Ga₂GeTe in Pmn2₁, start: r²SCAN, carriers: holes
functional: G0W0@r2SCAN, with spin-orbit coupling where it matters, averaged at 300 K, over all directions
avg. m_h* at the G0W0 level: 0.19 m_0

Ca₃YAlGeTe₂O₁₄ in C2/m, start: r²SCAN, carriers: holes
functional: G0W0@r2SCAN, with spin-orbit coupling where it matters, averaged at 300 K, over all directions
avg. m_h* at the G0W0 level: 1.88 m_0